DFT results

compound	case	method	remark	result
SiF adlayer on the W(110) surface	surface cell area 1.14 nm²	rev-vdW-DF2	-	work function at an adsorbate density of 0.9 nm⁻² 5.31 eV; mean net charge per adsorbate from Bader analysis, coverage 0.9 per nm² -0.32 e; work function at an adsorbate density of 2.6 nm⁻² 5.83 eV; mean net charge per adsorbate from Bader analysis, coverage 2.6 per nm² -0.30 e; work function at an adsorbate density of 5.3 nm⁻² 6.17 eV; mean net charge per adsorbate from Bader analysis, coverage 5.3 per nm² -0.20 e
amorphous In2O3	O atom (bonded to 4 In at 2.16 to 2.25 Å), non-defective cell, melt-quench realization 3	HSE06 on r2SCAN geometries	such values missed their lab check; a learned potential made the glass	C_Q (e²qQ/h) of ¹⁷O -2.69 MHz